Computed values

TaVMn4 (F-43m) was studied in DFT-r2SCAN, where its magnetization M equals 0.0 Bohr magnetons per atom.

triclinic tungsten trioxide (No. 2) was studied in DFT-r2SCAN, where its magnetization M equals 0.0 Bohr magnetons per atom.